DFT results

## Ba3Sc2P4 (I4_1/acd, tetragonal)
r2SCAN meta-GGA results
net spin moment: 0.00 Bohr magnetons per atom

## MgGa2O2 (I4_1/amd, tetragonal)
r2SCAN meta-GGA results
cell volume per atom: 14.1 Å³/atom

## Ba6MgF14 (R-3)
r2SCAN meta-GGA results
heat of formation: -4.05 eV/atom

## In2Ta2O5 (P2_1/c, monoclinic), nonmagnetic calculation
r2SCAN meta-GGA results
cell volume per atom: 16.5 Å³/atom

## Ti4MnIn2Ga (100) surface (Pmmm, orthorhombic)
r2SCAN meta-GGA results
surface energy: 1.52 J m⁻²

## Ti3W2B4C3 (P-6m2, hexagonal)
r2SCAN meta-GGA results
heat of formation: -0.66 eV/atom

## PaPt3B2 (Cmmm, orthorhombic)
r2SCAN meta-GGA results
remark: the magnetic order is undecided
net spin moment: 0.00 Bohr magnetons per atom

## KNa3Cr4Te8 (R-3m)
HSE06 hybrid DFT results
theoretical minimum vertical gap between the valence and conduction bands: 1.06 eV

## Nb4Mn6ZnAl (P-3m1, trigonal)
r2SCAN meta-GGA results
highest magnetic moment on any atom: 2.95 μB
spontaneous magnetization: 0.00 T
magnitude of the spin polarization at the Fermi level: 0.00 %
E(lowest non-FM order) − E(FM): -211 meV per magnetic atom

## Ag2GaBO4 (Cmc2_1, orthorhombic)
r2SCAN meta-GGA results
net spin moment: 0.00 Bohr magnetons per atom

## Ni2TaSi (P6_3mc, hexagonal)
r2SCAN meta-GGA results
calculated density: 10.97 g/cm^3
decomposition energy (negative if stable): 86 meV/atom
cohesive energy per atom: 6.03 eV/atom
density of states at the Fermi level: 0.65 per eV per atom

## CoWO3(SeO4) (Cm, monoclinic)
r2SCAN+U+rVV10 results
heat of formation: -1.27 eV/atom

## Ba3ZrO5 (Immm, orthorhombic)
r2SCAN meta-GGA results
net spin moment: 0.00 Bohr magnetons per atom

## MgPd5P4 (P4/mbm, tetragonal)
r2SCAN+rVV10 results
net spin moment: 0.00 Bohr magnetons per atom

## Ti2SeS2 (Cc)
r2SCAN+rVV10 results
remark: the magnetic order is undecided
highest magnetic moment on any atom: 0.32 μB
spontaneous magnetization: 0.00 T
magnitude of the spin polarization at the Fermi level: 0.00 %
E(lowest non-FM order) − E(FM): -3 meV per magnetic atom

## ScRuAs (P-62m, hexagonal)
r2SCAN meta-GGA results
compression modulus: 168 GPa